Simulation summary

We ran PET-OMAD-S (machine-learned potential) on Au6SnGe (Pmm2, orthorhombic) and found that its volume is 17.8 Å³ per atom. We ran PET-MAD-S 1.6 (machine-learned potential) on CdZnSSe (Pmm2, orthorhombic) (uniaxially strained by -0.8% along [001]) and found that its volume is 23.9 Å³ per atom. We ran BLYP on Ni2Ge (P6_3/mmc, hexagonal) (-1% (0001) biaxial strain) and found that its volume is 12.6 Å³ per atom. When In3AlO6 (R3, rhombohedral) is calculated with DFT (PBEsol), the volume is 11.6 Å³ per atom. We ran r2SCAN meta-GGA on Al2PSb (R3m, rhombohedral) (external pressure of 2 GPa) and found that its volume is 24.1 Å³ per atom. When Pd3AuInSn (P3m1, trigonal) is calculated with LAK, the volume is 18.5 Å³ per atom. When CuBiPCl (P3m1, trigonal) is calculated with DFT-LDA, the volume is 20.4 Å³ per atom. We ran PET-OMat-S (machine-learned potential) on HfZrC2 (R-3m) (-3.6% uniaxial strain along [1-100]) and found that its volume is 12.5 Å³ per atom. We ran rev-vdW-DF2 on Ge2STe (Cm, monoclinic) and found that its volume is 25.0 Å³ per atom. When HoNiGe (Pnma, orthorhombic) is calculated with DFT (PBE), the volume is 17.6 Å³ per atom. When Ta6CN2 (P312) is calculated with PET-OMAD-S (machine-learned potential), the volume is 13.2 Å³ per atom. When Pb2NbSnO6 (P4/mmm, tetragonal) is calculated with SevenNet-0 (machine-learned potential), the volume is 14.1 Å³ per atom. When YIn3O6 (R3, rhombohedral) is calculated with DFT (PBEsol), the volume is 13.2 Å³ per atom. We ran MACE-MPA-0 (machine-learned potential) on Ti4AlN5 (C2/m, monoclinic) and found that its volume is 9.4 Å³ per atom. When Pt3Ni2Ge2Si3 (Cmmm, orthorhombic) (external pressure of 16 GPa) is calculated with PBE+D3(BJ), the volume is 13.2 Å³ per atom. We ran PBE+D3(BJ) on NbWS3Se (P3m1, trigonal) and found that its volume is 18.6 Å³ per atom.